Calculated properties

Crystal, Case, Method, Remark, Distance of closest approach r0 at E = 1 eV [Å], Distance of closest approach r0 at E = 3 eV [Å], Distance of closest approach r0 at E = 10 eV [Å], Distance of closest approach r0 at E = 30 eV [Å], Distance of closest approach r0 at E = 100 eV [Å], Distance of closest approach r0 at E = 300 eV [Å]
an isolated pair of neutral Na and Ca atoms, "lowest electronic state found, head-on collision, by centre-of-mass energy", scalar-relativistic PBE0, not checked against measurements, 2.482, 1.996, 1.528, 1.208, 0.863, 0.609